[Hartree-Fock] Mn3 O6 W1 (space group No. 148), -0.5% uniaxial strain along [11-20] (remark: not the ground state): calculated band gap Eg = 11.42 eV
[SevenNet-l3i5 (machine-learned potential)] Ca2 Cd1 Ir4 Si3 (space group No. 115): lowest zone-center optical phonon frequency (negative if imaginary) = 29.67 1/cm
[HSE06] Ag2 Al2 Sr1 (space group No. 129): ΔEf = -0.23 eV per atom
[PBEsol] TiTa2Mo5 (space group I4/mmm): V/N = 15.8 Å3/atom